Within DFT-r2SCAN, an In atom (bonded to 5 O; 2.87 Å from the defect) at interstitial H (charge +1; as a hydroxyl; nearest metals Ga at 2.5 Å, In at 2.6 Å, In at 2.7 Å, In at 2.9 Å and Ga at 2.9 Å) in InGaZnO4 in the amorphous state (remark: not checked against measurements; a learned potential made the glass; includes a lasting rearrangement of the glass; without the cell's charged background, about 0.2 eV higher per unit of positive charge; with the core hole its sign may differ) is found to have an initial-state chemical shift of the In 1s binding energy from its mean in the defect-free film of -0.14 eV and an initial-state chemical shift of the In 1s XPS binding energy from the same atom's defect-free value of -0.01 eV.